Computed values

At the PW91 level, tetragonal Mn2Sb [P4/nmm] (remark: not the ground state) shows a magnetic moment of 1.8 μB per atom. As measured, it has a saturation moment per atom of 0.627 μB (tetragonal).
According to PBEsol, FeBiI [Pmn21] (under uniaxial strain of -2.25% in the [001] direction, other dimensions fixed) has a magnetic moment of 0.5 μB per atom.